Simulation summary

Formula; System; Functional; Remark; Result
isolated slab with 6 metal-atom layers built from bulk ferroelectric Pca21 ZrO2 in the (111) orientation; polar axis c, 1 OH⁻ on the positive face and 1 H⁺ on the negative face, with 2 Gd for Zr and 1 O vacancy per 46 Å² cell, dopants in the outermost cation layer at the positive face; r²SCAN on r²SCAN+rVV10 geometries; "not checked against measurements; includes a lasting rearrangement of the host"; solution energy E_sol referenced to C-type Gd2O3 and monoclinic ZrO2 -0.863 eV per Gd
free-standing (001) slab of antipolar orthorhombic (Pbca) HfO2 with 6 cation layers; both faces clean, 1 O vacancy and 2 substitutional Gd (Hf site, mid-film) per 52 Å² cell, (hkl) in the 10.0 × 5.2 × 5.0 Å setting; r²SCAN on r²SCAN+rVV10 geometries; "not checked against measurements; includes a rearrangement of a face"; "solution energy E_sol referenced to C-type Gd2O3 and monoclinic HfO2 0.408 eV per Gd; abs. change in face-to-face E_vac offset (doped vs. undoped) 1.14 eV"